Simulation summary

compound & system & functional & remark & ground-state intrinsic atomic orbital (IAO) charge on the carbon atom [e] \\
\hline
SiO2 on the polar faces of 4H-SiC (model 4) & C atom (bonded to 1 C at 1.57 Å and 3 Si at 1.94 to 1.95 Å; 1.7 Å from the defect's centre; 3.2 Å into the 4H-SiC from the interface at the C face (000-1) of 4H-SiC) at a Si vacancy (charge +1; spin moment 1 μB; 3.9 Å into the 4H-SiC from the interface at the C face (000-1) of 4H-SiC) in a stack & HSE & one small model of the interface; atoms move off their sites & -0.74 \\